Simulation summary

* gas-phase reaction Fe(CO)4(NH3) → Fe(CO)4 + NH3: a collision-limit estimate on PBE0-D3(BJ) (remark: not checked against measurements; a ground state's spin is unsure) log10 k∞ (s⁻¹), upper bound, 200 °C 8.8, log10 k∞ (s⁻¹), upper bound, 300 °C 10.6, log10 k∞ (s⁻¹), upper bound, 400 °C 11.8
* gas-phase reaction In(CH2Ph)Cl2 → InCl2 + CH2Ph: a collision-limit estimate on r²SCAN-D4//PBE0-D3(BJ) (remark: not checked against measurements) log10 k∞ (s⁻¹), upper bound, 200 °C -1.0, log10 k∞ (s⁻¹), upper bound, 300 °C 2.6, log10 k∞ (s⁻¹), upper bound, 400 °C 5.1
* the gas-phase reaction MgCl(NEtMe) → MgCl + NEtMe: a collision-limit estimate on CCSD(T)//PBE0-D3(BJ) (remark: not checked against measurements) log10 k∞ (s⁻¹), upper bound, 200 °C -14.0, log10 k∞ (s⁻¹), upper bound, 300 °C -8.4, log10 k∞ (s⁻¹), upper bound, 400 °C -4.4
* gas-phase reaction InMe2(SiCl3) → InMe2 + SiCl3: a collision-limit estimate on CCSD(T)//PBE0-D3(BJ) (remark: not checked against measurements) log10 k∞ (s⁻¹), upper bound, 200 °C -11.9, log10 k∞ (s⁻¹), upper bound, 300 °C -6.6, log10 k∞ (s⁻¹), upper bound, 400 °C -2.8
* gas-phase reaction [In(OiPr)3]2 → 2 In(OiPr)3: a collision-limit estimate on ωB97M-V//PBE0-D3(BJ) (remark: not checked against measurements) log10 k∞ (s⁻¹), upper bound, 200 °C -6.7, log10 k∞ (s⁻¹), upper bound, 300 °C -2.1, log10 k∞ (s⁻¹), upper bound, 400 °C 1.0
* gas-phase reaction [Al(OEt)3]2 → 2 Al(OEt)3: a collision-limit estimate on r²SCAN-D4//PBE0-D3(BJ) (remark: not checked against measurements) log10 k∞ (s⁻¹), upper bound, 200 °C -10.1, log10 k∞ (s⁻¹), upper bound, 300 °C -4.7, log10 k∞ (s⁻¹), upper bound, 400 °C -0.9
* gas-phase reaction BMe(OH)2 → BMe(OH) + OH: a collision-limit estimate on r²SCAN-D4//PBE0-D3(BJ) (remark: not checked against measurements) log10 k∞ (s⁻¹), upper bound, 200 °C -46.8, log10 k∞ (s⁻¹), upper bound, 300 °C -35.4, log10 k∞ (s⁻¹), upper bound, 400 °C -27.4
* gas-phase reaction ZnF2 → ZnF + F: a collision-limit estimate on r²SCAN-D4//PBE0-D3(BJ) (remark: not checked against measurements) log10 k∞ (s⁻¹), upper bound, 200 °C -37.3, log10 k∞ (s⁻¹), upper bound, 300 °C -27.8, log10 k∞ (s⁻¹), upper bound, 400 °C -21.2
* gas-phase reaction ZrEt(NMe2)3 → ZrEt(NMe2)2 + NMe2: a collision-limit estimate on r²SCAN-D4//PBE0-D3(BJ) (remark: not checked against measurements) log10 k∞ (s⁻¹), upper bound, 200 °C -18.8, log10 k∞ (s⁻¹), upper bound, 300 °C -12.1, log10 k∞ (s⁻¹), upper bound, 400 °C -7.3
* gas-phase reaction CoMe(CO)4 → Co(CO)4 + Me: a collision-limit estimate on r²SCAN-D4//PBE0-D3(BJ) (remark: not checked against measurements) log10 k∞ (s⁻¹), upper bound, 200 °C 0.8, log10 k∞ (s⁻¹), upper bound, 300 °C 3.9, log10 k∞ (s⁻¹), upper bound, 400 °C 6.2
* gas-phase reaction GeH2(NH2Me) → GeH2 + MeNH2: a collision-limit estimate on r²SCAN-D4//PBE0-D3(BJ) (remark: not checked against measurements) log10 k∞ (s⁻¹), upper bound, 200 °C 3.9, log10 k∞ (s⁻¹), upper bound, 300 °C 6.2, log10 k∞ (s⁻¹), upper bound, 400 °C 7.8
* gas-phase reaction Ti(NMe2)(OMe)3 → Ti(OMe)3 + NMe2: a collision-limit estimate on r²SCAN-D4//PBE0-D3(BJ) (remark: not checked against measurements) log10 k∞ (s⁻¹), upper bound, 200 °C -11.2, log10 k∞ (s⁻¹), upper bound, 300 °C -5.6, log10 k∞ (s⁻¹), upper bound, 400 °C -1.6
* gas-phase reaction SnCl3I → SnCl3 + I: a collision-limit estimate on PBE0-D3(BJ) (remark: not checked against measurements) log10 k∞ (s⁻¹), upper bound, 200 °C -8.8, log10 k∞ (s⁻¹), upper bound, 300 °C -4.3, log10 k∞ (s⁻¹), upper bound, 400 °C -1.2
* gas-phase reaction ZnCl2(SMe2) → ZnCl2 + Me2S: a collision-limit estimate on ωB97M(2)//PBE0-D3(BJ) (remark: not checked against measurements) log10 k∞ (s⁻¹), upper bound, 200 °C 8.6, log10 k∞ (s⁻¹), upper bound, 300 °C 10.0, log10 k∞ (s⁻¹), upper bound, 400 °C 10.9
* gas-phase reaction Ru(acac)2 → Ru(acac) + acac, acac: acetylacetonato: a collision-limit estimate on r²SCAN-D4//PBE0-D3(BJ) (remark: not checked against measurements; a ground state's spin is unsure) log10 k∞ (s⁻¹), upper bound, 200 °C -29.9, log10 k∞ (s⁻¹), upper bound, 300 °C -21.0, log10 k∞ (s⁻¹), upper bound, 400 °C -14.8
* gas-phase reaction TaF4(NH2) → TaF4 + NH2: a collision-limit estimate on ωB97M(2)//PBE0-D3(BJ) (remark: not checked against measurements) log10 k∞ (s⁻¹), upper bound, 200 °C -27.0, log10 k∞ (s⁻¹), upper bound, 300 °C -19.1, log10 k∞ (s⁻¹), upper bound, 400 °C -13.5